Computed values

DFT-HSE06 gives the C(O)-Ge(Si) complex in alpha-quartz silica (#154) (charge 0, spin 1, about C1 symmetry, nucleus: O with 1 Si at 1.60 Å and 1 Ge at 1.74 Å, 2.93 Å from the atom with the most spin) a net p spin on the atom (in its PAW sphere) of 0.011 electrons.